Simulation summary

Calculations on the (110) surface of V2CrMn (Fm-3m) (6.1 Å film) with vdW-DF2 yield a work function of 5.0 eV.
Calculations on the (110) surface of V2IrTe6 (C2/m) (7.7 Å film) with DFT (LDA) (remark: doubtful) yield a work function of 5.0 eV.
Calculations on the (110) surface of Y3Ag2In (P4/mmm) (10.2 Å film) with DFT-PBEsol yield a work function of 3.5 eV.
With DFT (r2SCAN), we obtain for the (100) Ta8Mo surface (I4/mmm) (14.7 Å thick layer) a work function of 3.8 eV.
Calculations on a (001)-oriented film of Fe2Pd8Au (around 12 Å in thickness, indices relative to the ordered structure's axes, outermost Pd exchanged for Pt) with hybrid DFT (HSE06) (remark: doubtful: the cells may be in different spin or electronic states, so their differences needn't come from the stated change) yield a work function of 4.7 eV.
Calculations on a (101)-oriented film of Mg5Y (~13 Å thick ({301} of the parent tetragonal lattice), outermost Mg replaced by Ag) with DFT (r2SCAN) yield a work function of 3.8 eV.
Calculations on a (001)-oriented film of TiTa2W8 (around 14 Å in thickness, indices relative to the ordered structure's axes, outermost W exchanged for Mo) with v2-sregTM yield a work function of 3.9 eV.
Calculations on the (110) surface of Ti3In (Fm-3m) (9.3 Å film) with v2-sregTM (remark: doubtful: the cells may differ in a second way, such as a distortion that only some of them made, so their differences needn't come from the stated change) yield a work function of 3.9 eV.
With DFT (r2SCAN), we obtain for the (010) InAuZrTe3 surface (Cmcm) (7.5 Å thick layer) a work function of 4.1 eV.
With DFT (LDA), we obtain for the (11-20) NbPtGe surface (P-6m2) (10.8 Å thick layer) a work function of 5.0 eV.
With hybrid DFT (HSE06), we obtain for the (110) Ca5Ag4Zn surface (P4/mmm) (10.3 Å thick layer) a work function of 2.9 eV.
With DFT-PBEsol, we obtain for the (100) AgCuZn2 surface (I-4m2) (7.4 Å thick layer) (remark: doubtful) a work function of 4.4 eV.